DFT results

According to r2SCAN+rVV10, a parallel bilayer of CdI2-type ZnBr2 on ZrS2 with its upper layer shifted 5/6 of the cell's long diagonal from AbC CaB stacking (sites lettered from the bottom, anions in capitals, strained to a common lattice, AbC AbC is at 1/3) (remark: not checked against measurements) has a ΔE_stack vs. AbC AbC of 40.25 meV per unit cell, a perpendicular distance between facing atomic planes of neighbouring layers of 3.486 Å and a dipole potential step (upper vacuum relative to lower vacuum) of 91.7 mV. At the rev-vdW-DF2 level, a bilayer of ZrSSe (Se-Zr-S from the bottom) on ZrSe2 in AbC BcA stacking (sites lettered from the bottom, anions in capitals, strained to a common lattice) (remark: not checked against measurements; sensitive to the choice of valence shells) shows a ΔE_stack vs. AbC AbC of 38.27 meV per unit cell and a perpendicular distance between facing atomic planes of neighbouring layers of 3.161 Å. At the DFT-LDA level, a bilayer of SnSSe (S-Sn-Se from the bottom) midway between AbC AbC and AbC BcA stacking (bottom-up stacking notation, uppercase anions) (remark: not checked against measurements) shows a ΔE_stack vs. AbC AbC of 37.13 meV per unit cell, a perpendicular distance between facing atomic planes of neighbouring layers of 2.982 Å and a dipole potential step (upper vacuum relative to lower vacuum) of 499.2 mV. According to DFT-LDA, a bilayer of HfSSe (S-Hf-Se from the bottom) on ZrS2 midway between AbC AbC and AbC BcA stacking (sites lettered from the bottom, anions in capitals, strained to a common lattice) (remark: not checked against measurements) has a ΔE_stack vs. AbC AbC of 31.22 meV per unit cell, a perpendicular distance between facing atomic planes of neighbouring layers of 2.960 Å and a dipole potential step (upper vacuum relative to lower vacuum) of -3.4 mV. According to HSE06-D3(BJ) on r2SCAN+rVV10 geometries, a bilayer of SnSSe (Se-Sn-S from the bottom) on SnS2 in AbC BcA stacking (sites lettered from the bottom, anions in capitals, strained to a common lattice) (remark: not checked against measurements; sensitive to the layer spacing, which this method didn't relax) has a ΔE_stack vs. AbC AbC of 16.61 meV per unit cell. At the rev-vdW-DF2 level, a parallel bilayer of CdI2-type PbBr2 midway between AbC AbC and AbC BcA stacking (sites lettered from the bottom, anions in capitals) (remark: not checked against measurements; sensitive to the choice of valence shells) shows a ΔE_stack vs. AbC AbC of 20.72 meV per unit cell and a perpendicular distance between facing atomic planes of neighbouring layers of 3.138 Å. At the r2SCAN+rVV10 level, ZrSSe (S-Zr-Se from the bottom) on PtSe2 at an upper-layer sliding of 5/12 of the long cell diagonal from AbC CaB stacking (strain-matched to a common lattice, stacking letters run upward with anion sites capitalized, AbC AbC falls at 1/3) (remark: not checked against measurements) shows a ΔE_stack vs. AbC AbC of 13.03 meV per unit cell, a perpendicular distance between facing atomic planes of neighbouring layers of 3.076 Å and a dipole potential step (upper vacuum relative to lower vacuum) of -51.4 mV. At the rev-vdW-DF2 level, a SnS2-supported ZrSSe layer (S-Zr-Se upward) in AbC CaB registry (stacking notation starts at the bottom, capitals mark anions, common in-plane lattice imposed on the layers) (remark: not checked against measurements; sensitive to the choice of valence shells) shows a ΔE_stack vs. AbC AbC of 80.48 meV per unit cell and a perpendicular distance between facing atomic planes of neighbouring layers of 3.543 Å. At the HSE06-D3(BJ) on r2SCAN+rVV10 geometries level, a bilayer of SnSSe (Se-Sn-S from the bottom) on ZrSe2 in AbC BcA stacking (sites lettered from the bottom, anions in capitals, strained to a common lattice) (remark: not checked against measurements; sensitive to the layer spacing, which this method didn't relax) shows a ΔE_stack vs. AbC AbC of 26.01 meV per unit cell. According to r2SCAN+rVV10, a parallel bilayer of MgCl2 on PtSe2 with its upper layer shifted 5/12 of the cell's long diagonal from AbC CaB stacking (strain-matched to a common lattice, stacking letters run upward with anion sites capitalized, AbC AbC falls at 1/3) (remark: not checked against measurements) has a ΔE_stack vs. AbC AbC of 6.22 meV per unit cell, a perpendicular distance between facing atomic planes of neighbouring layers of 3.270 Å and a dipole potential step (upper vacuum relative to lower vacuum) of 173.7 mV. At the r2SCAN+rVV10 level, the ZrSSe/ZrS2 heterobilayer (ZrSSe on top, ordered Se-Zr-S from the bottom) at the midpoint between the AbC AbC and AbC BcA stackings (stacking notation starts at the bottom, capitals mark anions, common in-plane lattice imposed on the layers) (remark: not checked against measurements) shows a ΔE_stack vs. AbC AbC of 25.14 meV per unit cell, a perpendicular distance between facing atomic planes of neighbouring layers of 3.203 Å and a dipole potential step (upper vacuum relative to lower vacuum) of 64.3 mV. According to r2SCAN+rVV10, a parallel bilayer of CdCl2 on ZrSe2 in AbC CaB stacking (stacking notation starts at the bottom, capitals mark anions, common in-plane lattice imposed on the layers) (remark: not checked against measurements) has a ΔE_stack vs. AbC AbC of 66.14 meV per unit cell, a perpendicular distance between facing atomic planes of neighbouring layers of 3.706 Å and a dipole potential step (upper vacuum relative to lower vacuum) of 76.3 mV. At the HSE06-D3(BJ) on r2SCAN+rVV10 geometries level, a parallel bilayer of CdI2-type ZnBr2 on ZrSe2 in AbC CaB stacking (stacking notation starts at the bottom, capitals mark anions, common in-plane lattice imposed on the layers) (remark: not checked against measurements; sensitive to the layer spacing, which this method didn't relax) shows a ΔE_stack vs. AbC AbC of 98.54 meV per unit cell. At the rev-vdW-DF2 level, parallel-stacked CdCl2 on top of SnSe2, halfway from AbC AbC to AbC BcA stacking (stacking notation starts at the bottom, capitals mark anions, common in-plane lattice imposed on the layers) (remark: not checked against measurements; sensitive to the choice of valence shells) shows a ΔE_stack vs. AbC AbC of 15.05 meV per unit cell and a perpendicular distance between facing atomic planes of neighbouring layers of 3.202 Å.